compound; symmetry; system; method; remark; surface energy per unit area [J/m2]
ZrNi2Cu; I4/mmm; (100) surface, 7.6 Å film; HSE06; doubtful: it includes the strain energy of another functional's geometry; 2.11
Ni3Te2Se4; C2/m; (110) surface, 3.6 Å film; HSE06; doubtful: it includes the strain energy of another functional's geometry; 0.35
Mg3HfTi2N6; C2/m; (010) surface, 4.6 Å film; r²SCAN+SOC; doubtful: it includes the strain energy of another functional's geometry; 3.06
ZrCuGa; F-43m; (110) surface, 8.4 Å film; HSE06; doubtful: it includes the strain energy of another functional's geometry; 2.08